[r2SCAN] hcp Ru (202̄1)[12̄10] symmetric tilt grain boundary containing Si, most stable solute configuration, Γ = 1/0.72 atoms/nm²: closest Si-Ru separation at the solute atom = 2.40 angstrom, QTAIM charge of the Si solute = 0.47 e, atomic volume of the Si solute (Voronoi) = 13.3 Å³